Calculated properties

## hydroxylated monoclinic ZrO2(-111), with 4.5 bridging OH per nm², F atom (bonded to Cl) of intact adsorbed ClF3, coverage 0.75 per nm²
HSE06 ΔSCF on r2SCAN+rVV10 geometries results
remark: its lab check passed, but had no case like this; at best metastable, as a reacted form is lower; less sure, as electrons probably drifted into a level that the hole pulls down
F 1s core ionization energy (relative to the vacuum level of the surface with no adsorbate, calibrated using one experimental peak): 688.55 eV

## gaseous MnCp(CO)(PF3)⁻, anion of: carbonyl(cyclopentadienyl)(trifluorophosphine)manganese
ωB97M-V//ωB97X-D3(BJ) results
GS spin multiplicity: 2

## product complex of the gas-phase abstraction TaH3Cp2 + Cl → TaH2Cp2 + HCl, multiplicity: doublet
r2SCAN-D4//ωB97X-D3(BJ) results
remark: not checked against measurements; strong spin-orbit coupling is left out
ΔH(298 K) relative to separated reactants: -205.2 kJ/mol

## reaction Ir(MeCp)* + H* → Ir* + MeCpH* on Ir(100), MeCpH: 1-methylcyclopentadiene
RPBE//rev-vdW-DF2 results
remark: this method puts whole depositions too far uphill
reaction energy at infinite separation of the adsorbed species: 1.24 eV